Compound; System; Functional; Remark; Vacuum-level shift ΔE_vac from the unmodified surface, with the slab-interior potential as reference [eV]
(111)-oriented bixbyite Y2O3 hydroxylated to 3.1 bridging OH per nm² and then covered with 0.5 adsorbed HF per nm²; simulation cell with a 1.94 nm² cross-section parallel to the surface; RPBE//r2SCAN+rVV10; -; 0.06
Si0.5Ge0.5(100)-(2×1), with one H on each dimer atom, after replacing 6.5 H per nm² by Br; 1.23 nm² cell; RPBE//r2SCAN+rVV10; "one random arrangement of the alloy; r2SCAN+rVV10 missed its lab check on level shifts"; 0.96
a rearranged form of bare β-Ga2O3(010), after adsorbing 0.7 HBr per nm²; 1.37 nm² cell; rev-vdW-DF2//r2SCAN+rVV10; -; -0.29
hydroxylated anatase TiO2(001) with a terminal OH coverage of 4.7 per nm², in which 3.1 OH per nm² have been replaced by Cl; simulation cell with a 1.28 nm² cross-section parallel to the surface; HSE06//r2SCAN+rVV10; -; 0.65